Calculated properties

Crystal; Symmetry; Case; Theory; Remark; Substitution energy [eV]
NaCsSb; I4/mmm; Bi on the Sb site (BiSb), 1 in 10; SOGGA; doubtful: it includes the strain energy of another functional's geometry; 0.11
Nb4N5; I4/m; S substituting for N (4-fold site), 1 in 20; HSE06 hybrid DFT; -; 1.90
Mn5Si3-type Y5Si3; -; Sn on the Si site (SnSi), 1 in 12; PET-OMat-S (machine-learned potential); -; -0.01
Al4Cu4WTa3; Cm; Ti on the Ta site (TiTa) (next to 7 Al, 5 Cu, 1 Ta and 3 W), 1 in 9; MACE-MPA-0 (machine-learned potential); -; -0.02
Fe4TaSc; F-43m; Nb on the Ta site (NbTa), 1 in 4; AM05; doubtful: it includes the strain energy of another functional's geometry; 0.15
Cu2RhBa2; R-3m; Zn on the Cu site (ZnCu), 1 in 14; MACE-MPA-0 (machine-learned potential); -; -0.49
Al4In2As5Sb; P3m1; Ge on the Al site (GeAl) (site 2 of 4), 1 in 16; MACE-MPA-0 (machine-learned potential); -; 1.31
TaCsP2O8; C2/m; Cl on the O site (ClO) (site 2 of 3), 1 in 24; DFT-LDA; doubtful: it includes the strain energy of another functional's geometry; 3.52